Relaxed structures from a DFT study of a Ga vacancy near the interface of pseudomorphic Al0.25Ga0.75N on GaN(0001)

They can include metastable forms and reference structures, such as a clean host or a free molecule. Learned potentials proposed many of the starting structures, and made any amorphous part.

A periodic cell (Al40Ga279N320, charge -3), relaxed in HSE06:
639
Lattice="12.7344 11.0283 0 -12.7344 11.0283 0 0 0 25.7721" pbc="T T T"
N -0.002 1.84 0.712
N -4.779 4.594 0.714
N -1.592 4.594 0.714
N 1.587 4.594 0.711
N 4.776 4.594 0.703
N -6.368 7.351 0.669
N -3.185 7.353 0.713
N -0.002 7.352 0.668
N 3.181 7.355 0.71
N 6.366 7.353 0.658
N -11.142 10.108 0.711
N -7.962 10.107 0.711
N -4.775 10.107 0.71
N -1.595 10.107 0.71
N 1.592 10.108 0.711
N 4.771 10.109 0.71
N 7.96 10.11 0.709
N 11.14 10.109 0.71
N -9.553 12.866 0.666
N -6.369 12.868 0.703
N -3.184 12.866 0.658
N -0.001 12.868 0.709
N 3.183 12.867 0.667
N 6.366 12.869 0.713
N 9.549 12.867 0.668
N -4.779 15.622 0.697
N -1.591 15.622 0.702
N 1.589 15.622 0.71
N 4.776 15.622 0.713
N -3.185 18.383 0.702
N 0 18.381 0.664
N 3.183 18.382 0.712
Ga -3.185 3.67 1.338
Ga -0.001 3.676 1.349
Ga 3.184 3.671 1.33
Ga -4.782 6.436 1.338
Ga -1.588 6.436 1.337
Ga 1.586 6.436 1.334
Ga 4.78 6.435 1.327
Ga -9.552 9.191 1.348
Ga -6.369 9.185 1.335
Ga -3.185 9.191 1.347
Ga -0.002 9.185 1.335
Ga 3.182 9.19 1.347
Ga 6.366 9.183 1.33
Ga 9.549 9.188 1.343
Ga -11.139 11.95 1.335
Ga 4.769 11.95 1.336
Ga 7.962 11.949 1.335
Ga 11.137 11.949 1.336
Ga -7.964 11.951 1.33
Ga -4.772 11.952 1.327
Ga -1.599 11.951 1.33
Ga 1.595 11.95 1.334
Ga -6.367 14.705 1.337
Ga -3.186 14.7 1.324
Ga -0.003 14.705 1.343
Ga 3.181 14.699 1.336
Ga -4.781 17.463 1.324
Ga -1.59 17.463 1.326
Ga 1.585 17.464 1.334
Ga 4.778 17.464 1.337
Ga -0.001 20.213 1.333
Ga 6.366 14.704 1.351
N -3.185 3.674 3.294
N -0.001 3.676 3.3
N 3.182 3.674 3.287
N -4.778 6.434 3.294
N -1.591 6.434 3.293
N 1.588 6.434 3.29
N 4.776 6.435 3.284
N -9.552 9.19 3.299
N -6.369 9.187 3.29
N -3.184 9.189 3.298
N -0.001 9.188 3.291
N 3.182 9.191 3.298
N 6.366 9.189 3.286
N 9.55 9.191 3.294
N -11.142 11.948 3.291
N -7.962 11.948 3.286
N -4.775 11.948 3.284
N -1.594 11.948 3.286
N 1.593 11.948 3.29
N 4.772 11.949 3.292
N 7.96 11.949 3.292
N 11.14 11.949 3.292
N -6.368 14.705 3.288
N -3.185 14.702 3.28
N -0.001 14.705 3.294
N 3.183 14.702 3.292
N 6.366 14.704 3.302
N -4.778 17.463 3.28
N -1.591 17.463 3.283
N 1.59 17.463 3.29
N 4.776 17.462 3.293
N -0.001 20.217 3.289
Ga 0 1.837 3.934
Ga -4.776 4.596 3.935
Ga -1.593 4.595 3.935
Ga 1.593 4.596 3.931
Ga 4.775 4.596 3.926
Ga -6.369 7.353 3.937
Ga -3.184 7.352 3.934
Ga 0 7.353 3.937
Ga 3.184 7.351 3.929
Ga 6.367 7.351 3.929
Ga -11.145 10.11 3.933
Ga -7.959 10.111 3.931
Ga -4.777 10.111 3.929
Ga -1.592 10.111 3.931
Ga 1.59 10.11 3.933
Ga 4.776 10.109 3.931
Ga 7.957 10.108 3.929
Ga 11.142 10.109 3.931
Ga -9.551 12.867 3.933
Ga -6.368 12.867 3.926
Ga -3.185 12.868 3.929
Ga -0.002 12.866 3.929
Ga 3.182 12.866 3.937
Ga 6.366 12.864 3.934
Ga 9.55 12.865 3.938
Ga -4.775 15.624 3.923
Ga -1.595 15.624 3.925
Ga 1.59 15.624 3.931
Ga 4.773 15.624 3.934
Ga -3.186 18.379 3.925
Ga -0.002 18.38 3.932
Ga 3.182 18.38 3.933
N 0 1.838 5.887
N -4.776 4.595 5.889
N -1.593 4.595 5.888
N 1.591 4.596 5.883
N 4.774 4.596 5.875
N -6.368 7.352 5.889
N -3.184 7.352 5.887
N -0.001 7.352 5.888
N 3.181 7.353 5.88
N 6.367 7.353 5.877
N -11.143 10.111 5.886
N -7.959 10.11 5.883
N -4.777 10.108 5.88
N -1.592 10.109 5.883
N 1.59 10.11 5.886
N 4.774 10.11 5.883
N 7.958 10.11 5.881
N 11.143 10.11 5.883
N -9.552 12.867 5.882
N -6.368 12.867 5.875
N -3.184 12.867 5.877
N -0.001 12.866 5.88
N 3.182 12.866 5.888
N 6.366 12.865 5.888
N 9.55 12.866 5.889
N -4.776 15.624 5.871
N -1.593 15.624 5.875
N 1.591 15.624 5.883
N 4.774 15.623 5.888
N -3.184 18.381 5.875
N 0.001 18.382 5.881
N 3.183 18.381 5.886
Ga -3.184 3.675 6.531
Ga 0.002 3.676 6.53
Ga 3.186 3.677 6.527
Ga -4.776 6.434 6.53
Ga -1.592 6.434 6.53
Ga 1.594 6.433 6.529
Ga 4.776 6.433 6.523
Ga -9.551 9.192 6.53
Ga -6.368 9.193 6.529
Ga -3.185 9.193 6.529
Ga -0.002 9.192 6.53
Ga 3.183 9.19 6.529
Ga 6.367 9.188 6.527
Ga 9.549 9.188 6.527
Ga -11.14 11.948 6.531
Ga -4.776 11.949 6.522
Ga -1.594 11.95 6.526
Ga 1.588 11.948 6.53
Ga 4.774 11.945 6.53
Ga 7.958 11.944 6.531
Ga 11.143 11.945 6.531
Ga -7.957 11.95 6.527
Ga -6.365 14.707 6.526
Ga -3.187 14.707 6.525
Ga -0.004 14.705 6.526
Ga 3.18 14.705 6.53
Ga 6.366 14.703 6.53
Ga -4.776 17.459 6.525
Ga -1.594 17.461 6.523
Ga 1.589 17.462 6.528
Ga 4.773 17.462 6.53
Ga -0.001 20.218 6.529
N -3.184 3.676 8.482
N 0.001 3.677 8.483
N 3.184 3.676 8.472
N -4.776 6.433 8.481
N -1.593 6.433 8.481
N 1.592 6.433 8.478
N 4.772 6.435 8.463
N -9.55 9.191 8.482
N -6.368 9.191 8.478
N -3.184 9.19 8.48
N -0.002 9.191 8.48
N 3.182 9.191 8.48
N 6.367 9.193 8.472
N 9.55 9.193 8.474
N -11.14 11.949 8.481
N -7.959 11.948 8.472
N -4.776 11.945 8.463
N -1.591 11.947 8.471
N 1.588 11.948 8.48
N 4.774 11.947 8.48
N 7.958 11.946 8.482
N 11.144 11.948 8.481
N -6.366 14.706 8.467
N -3.185 14.706 8.464
N 0 14.704 8.473
N 3.182 14.705 8.48
N 6.366 14.704 8.484
N -4.776 17.462 8.464
N -1.59 17.464 8.463
N 1.592 17.462 8.477
N 4.775 17.461 8.48
N 0.001 20.22 8.478
Ga 0.003 1.836 9.126
Ga -4.775 4.595 9.124
Ga -1.591 4.595 9.125
Ga 1.6 4.595 9.128
Ga 4.781 4.598 9.126
Ga 3.189 7.349 9.126
Ga 6.369 7.347 9.122
Ga -6.368 7.356 9.122
Ga -3.184 7.354 9.124
Ga 0.002 7.353 9.122
Ga -11.144 10.111 9.126
Ga -7.957 10.117 9.128
Ga -4.777 10.118 9.126
Ga -1.593 10.116 9.127
Ga 1.59 10.111 9.126
Ga 4.778 10.106 9.127
Ga 7.957 10.102 9.13
Ga 11.14 10.106 9.127
Ga -9.543 12.871 9.128
Ga -6.363 12.871 9.126
Ga -3.188 12.872 9.122
Ga -0.008 12.869 9.13
Ga 3.18 12.866 9.123
Ga 6.366 12.861 9.126
Ga 9.551 12.863 9.123
Ga -4.773 15.626 9.144
Ga -1.6 15.626 9.125
Ga 1.585 15.624 9.127
Ga 4.771 15.624 9.124
Ga -3.186 18.374 9.126
Ga -0.006 18.379 9.123
Ga 3.181 18.38 9.125
N 6.356 7.355 11.047
N -3.189 12.857 11.047
N 0.003 1.837 11.077
N -4.773 4.595 11.077
N -1.595 4.595 11.077
N 1.596 4.596 11.076
N 4.769 4.608 11.054
N -3.184 7.347 11.077
N -6.368 7.35 11.071
N -0.002 7.351 11.071
N 3.178 7.354 11.074
N -11.142 10.114 11.077
N -7.956 10.112 11.076
N -4.778 10.105 11.074
N -1.59 10.11 11.075
N 1.586 10.114 11.077
N 4.776 10.113 11.075
N 7.955 10.106 11.078
N 11.146 10.113 11.075
N -9.544 12.871 11.074
N -6.361 12.856 11.054
N -0.007 12.867 11.078
N 3.18 12.868 11.071
N 6.367 12.862 11.078
N 9.55 12.865 11.072
N -4.77 15.628 11.066
N -1.589 15.635 11.053
N 1.594 15.626 11.074
N 4.773 15.624 11.076
N -3.173 18.38 11.053
N 0.005 18.386 11.068
N 3.185 18.378 11.076
Ga -3.183 3.67 11.719
Ga 0.007 3.678 11.709
Ga 3.208 3.684 11.738
Ga -4.778 6.435 11.718
Ga -1.589 6.434 11.719
Ga 1.595 6.434 11.721
Ga 4.789 6.431 11.722
Ga -9.547 9.194 11.709
Ga -6.367 9.194 11.721
Ga -3.185 9.195 11.709
Ga -0.004 9.19 11.72
Ga 3.183 9.19 11.71
Ga 6.368 9.166 11.734
Ga 9.549 9.169 11.723
Ga 4.769 11.945 11.72
Ga 7.96 11.937 11.723
Ga 11.144 11.944 11.721
Ga -11.129 11.955 11.723
Ga -7.941 11.965 11.738
Ga -4.773 11.962 11.721
Ga -1.614 11.962 11.733
Ga 1.582 11.954 11.723
Ga -0.023 14.714 11.723
Ga 3.176 14.704 11.72
Ga 6.366 14.701 11.707
Ga -1.601 17.458 11.722
Ga 1.584 17.463 11.719
Ga 4.776 17.463 11.719
Ga -0.001 20.216 11.72
Ga -6.35 14.715 11.765
Ga -3.197 14.711 11.784
Ga -4.777 17.45 11.784
N -6.527 14.613 13.598
N -2.991 14.551 13.614
N -4.812 17.71 13.614
N -3.188 3.641 13.678
N 3.144 3.649 13.686
N -0.012 3.682 13.654
N -4.807 6.444 13.678
N -1.565 6.447 13.679
N 1.556 6.452 13.678
N 4.793 6.464 13.674
N -6.366 9.144 13.678
N 0.003 9.14 13.677
N -9.552 9.178 13.654
N -3.187 9.176 13.655
N 3.172 9.197 13.656
N 6.33 9.203 13.684
N 9.581 9.23 13.658
N -8.001 11.925 13.686
N -4.741 11.948 13.674
N -1.604 11.911 13.684
N -11.111 11.966 13.68
N 1.62 11.966 13.68
N 4.735 11.983 13.678
N 7.988 11.969 13.679
N 11.121 11.981 13.678
N 0.044 14.712 13.658
N 3.196 14.676 13.678
N 6.37 14.704 13.654
N -1.55 17.488 13.671
N 1.567 17.483 13.678
N 4.808 17.476 13.678
N 0.009 20.19 13.679
Ga 0.008 1.847 14.292
Ga -4.778 4.591 14.293
Ga -1.594 4.592 14.294
Ga 1.589 4.595 14.294
Ga 4.828 4.587 14.286
Al 0.003 7.346 14.28
Al -6.367 7.352 14.28
Ga -3.186 7.352 14.294
Ga 3.192 7.351 14.291
Al 6.39 7.351 14.267
Ga -11.135 10.11 14.292
Ga -7.961 10.104 14.294
Ga -4.774 10.12 14.292
Ga -1.591 10.092 14.297
Ga 1.586 10.111 14.292
Ga 4.76 10.122 14.296
Ga 7.96 10.087 14.282
Ga 11.148 10.117 14.294
Al -9.533 12.876 14.273
Ga -6.35 12.917 14.286
Al -3.176 12.889 14.267
Ga -0.022 12.88 14.282
Al 3.175 12.874 14.279
Ga 6.366 12.863 14.291
Al 9.551 12.863 14.278
Ga -1.633 15.609 14.277
Ga 1.595 15.625 14.294
Ga 4.78 15.621 14.293
Ga -3.217 18.357 14.276
Al -0.01 18.377 14.277
Ga 3.18 18.38 14.293
N -6.367 7.347 16.178
N -0.003 7.348 16.179
N 6.354 7.369 16.177
N 7.988 10.095 16.25
N -3.178 12.848 16.177
N -9.552 12.866 16.177
N 3.18 12.871 16.177
N 9.55 12.868 16.177
N -1.547 15.611 16.25
N -3.173 18.429 16.25
N 0.004 18.385 16.177
N 0.001 1.877 16.253
N -4.807 4.576 16.253
N -1.566 4.577 16.254
N 1.551 4.58 16.257
N 4.792 4.582 16.259
N -3.186 7.382 16.254
N 3.177 7.391 16.255
N -11.11 10.092 16.253
N -7.991 10.081 16.256
N -4.746 10.084 16.254
N -1.622 10.079 16.258
N 1.617 10.093 16.253
N 4.735 10.102 16.258
N 11.119 10.101 16.256
N -6.371 12.888 16.259
N -0.001 12.901 16.25
N 6.365 12.903 16.252
N 1.57 15.608 16.256
N 4.809 15.606 16.253
N 3.185 18.413 16.254
N -4.811 15.604 16.534
Al 0 3.678 16.849
Ga 3.191 3.674 16.842
Ga 1.589 6.437 16.849
Ga 4.794 6.433 16.841
Al -9.551 9.189 16.847
Ga -6.366 9.185 16.849
Al -3.187 9.191 16.847
Al 3.181 9.19 16.846
Ga 6.365 9.175 16.843
Al 9.551 9.183 16.837
Ga 7.965 11.944 16.845
Ga -11.129 11.954 16.847
Ga -7.957 11.954 16.842
Ga -4.768 11.965 16.841
Ga -1.608 11.954 16.843
Ga 1.59 11.955 16.846
Ga 11.138 11.952 16.85
Al -6.347 14.717 16.832
Ga -3.213 14.715 16.795
Al -0.009 14.709 16.838
Al 6.366 14.702 16.848
Ga -4.781 17.433 16.794
Ga -1.6 17.459 16.836
Ga 1.578 17.466 16.849
Ga -0.001 20.209 16.847
Ga -3.185 3.665 16.851
Ga -4.784 6.436 16.852
Ga -1.585 6.437 16.852
Ga -0.002 9.18 16.852
Ga 4.763 11.953 16.851
Ga 3.181 14.699 16.852
Ga 4.781 17.466 16.851
N -0.008 3.677 18.745
N -9.555 9.185 18.745
N -3.185 9.185 18.745
N 3.179 9.193 18.744
N 9.554 9.203 18.74
N 0.01 14.703 18.741
N 6.367 14.705 18.744
N -3.187 3.639 18.813
N 3.166 3.636 18.813
N -4.81 6.449 18.814
N -1.562 6.45 18.814
N 1.555 6.452 18.814
N 4.802 6.455 18.815
N -6.369 9.148 18.814
N 0 9.148 18.815
N 6.36 9.166 18.813
N -11.115 11.964 18.812
N -8.002 11.952 18.813
N -4.744 11.96 18.816
N -1.619 11.954 18.813
N 1.625 11.966 18.811
N 4.74 11.972 18.814
N 7.99 11.97 18.811
N 11.109 11.971 18.813
N -3.149 14.644 18.826
N -6.418 14.676 18.77
N 3.186 14.668 18.814
N -4.811 17.524 18.826
N -1.557 17.483 18.811
N 1.559 17.48 18.814
N 4.807 17.478 18.814
N 0 20.182 18.813
Ga -4.784 15.62 19.276
Ga -0.001 1.846 19.409
Ga -4.784 4.59 19.411
Ga -1.588 4.591 19.411
Ga 1.583 4.59 19.407
Ga 4.773 4.588 19.407
Al -6.369 7.352 19.41
Ga -3.185 7.36 19.411
Al 0 7.35 19.41
Ga 3.186 7.358 19.405
Al 6.37 7.356 19.403
Ga -11.139 10.105 19.407
Ga -7.969 10.103 19.406
Ga -4.771 10.109 19.406
Ga -1.599 10.104 19.407
Ga 1.596 10.106 19.408
Ga 4.766 10.107 19.406
Ga 7.964 10.103 19.402
Ga 11.134 10.106 19.405
Al -9.552 12.866 19.404
Ga -6.375 12.869 19.407
Al -3.181 12.868 19.403
Ga -0.005 12.875 19.403
Al 3.18 12.867 19.409
Ga 6.366 12.872 19.409
Al 9.549 12.865 19.409
Ga -1.591 15.615 19.397
Ga 1.582 15.619 19.406
Ga 4.781 15.619 19.411
Ga -3.191 18.388 19.397
Al -0.007 18.378 19.404
Ga 3.18 18.386 19.409
N -6.369 7.349 21.304
N -0.004 7.35 21.305
N 6.357 7.359 21.304
N -9.554 12.865 21.302
N -3.184 12.855 21.305
N 3.182 12.867 21.303
N 9.549 12.867 21.303
N -4.811 15.604 21.327
N 0.002 18.383 21.301
N -0.002 1.876 21.373
N -4.81 4.575 21.374
N -1.563 4.576 21.375
N 1.553 4.576 21.373
N 4.796 4.58 21.377
N -3.186 7.386 21.374
N 3.177 7.392 21.372
N -11.111 10.09 21.372
N -7.994 10.086 21.373
N -4.745 10.084 21.373
N -1.625 10.086 21.373
N 1.621 10.091 21.373
N 4.739 10.094 21.373
N 7.99 10.093 21.37
N 11.11 10.094 21.372
N -6.371 12.893 21.377
N -0.001 12.903 21.371
N 6.366 12.905 21.373
N -1.554 15.608 21.372
N 1.561 15.605 21.373
N 4.808 15.604 21.374
N -3.179 18.423 21.372
N 3.183 18.416 21.374
Al -6.36 14.709 21.94
Ga -3.197 14.703 21.933
Ga -4.784 17.452 21.933
Ga -3.186 3.667 21.972
Al -0.002 3.676 21.972
Ga 3.182 3.668 21.967
Ga -4.785 6.437 21.972
Ga -1.586 6.437 21.972
Ga 1.584 6.437 21.968
Ga 4.78 6.438 21.964
Al -9.553 9.189 21.971
Ga -6.369 9.181 21.968
Al -3.186 9.189 21.971
Ga -0.002 9.181 21.969
Al 3.181 9.191 21.97
Ga 6.365 9.181 21.965
Al 9.549 9.188 21.967
Ga -4.77 11.95 21.965
Ga 7.964 11.949 21.968
Ga -11.136 11.951 21.968
Ga -7.967 11.95 21.967
Ga -1.602 11.952 21.966
Ga 1.595 11.952 21.968
Ga 4.765 11.951 21.969
Ga 11.134 11.951 21.969
Al -0.004 14.705 21.967
Ga 3.181 14.696 21.97
Al 6.365 14.703 21.974
Ga -1.588 17.465 21.961
Ga 1.581 17.465 21.968
Ga 4.781 17.465 21.971
Ga -0.002 20.209 21.967
N -3.186 3.637 23.932
N 3.179 3.635 23.93
N -0.003 3.676 23.869
N -4.811 6.452 23.932
N -1.56 6.452 23.932
N 1.555 6.453 23.931
N 4.806 6.455 23.928
N -6.369 9.148 23.931
N -0.001 9.149 23.931
N -9.553 9.189 23.868
N -3.185 9.188 23.868
N 3.181 9.191 23.867
N 6.365 9.154 23.928
N 9.549 9.194 23.865
N -11.111 11.966 23.93
N -7.998 11.965 23.93
N -4.743 11.964 23.929
N -1.625 11.965 23.929
N 1.626 11.967 23.93
N 4.74 11.969 23.931
N 7.992 11.969 23.93
N 11.106 11.968 23.93
N -6.369 14.704 23.851
N -3.186 14.664 23.912
N 0.001 14.703 23.866
N 3.183 14.665 23.931
N 6.366 14.705 23.87
N -4.812 17.481 23.912
N -1.557 17.482 23.926
N 1.557 17.481 23.93
N 4.808 17.48 23.932
N -0.001 20.179 23.929
Ga -0.002 1.842 24.529
Ga -4.781 4.592 24.532
Ga -1.589 4.592 24.531
Ga 1.587 4.592 24.528
Ga 4.781 4.591 24.516
Al -6.369 7.352 24.54
Ga -3.185 7.357 24.53
Al -0.001 7.352 24.539
Ga 3.183 7.357 24.526
Al 6.368 7.35 24.526
Ga -11.141 10.106 24.528
Ga -7.965 10.107 24.527
Ga -4.773 10.107 24.527
Ga -1.598 10.107 24.527
Ga 1.595 10.107 24.528
Ga 4.77 10.107 24.527
Ga 7.962 10.107 24.526
Ga 11.136 10.106 24.526
Al -9.553 12.866 24.537
Ga -6.368 12.874 24.517
Al -3.185 12.869 24.526
Ga -0.002 12.871 24.526
Al 3.182 12.866 24.538
Ga 6.366 12.871 24.53
Al 9.549 12.866 24.539
Ga -4.78 15.621 24.508
Ga -1.594 15.619 24.515
Ga 1.585 15.621 24.527
Ga 4.778 15.621 24.531
Ga -3.189 18.383 24.514
Al -0.003 18.38 24.535
Ga 3.181 18.385 24.529
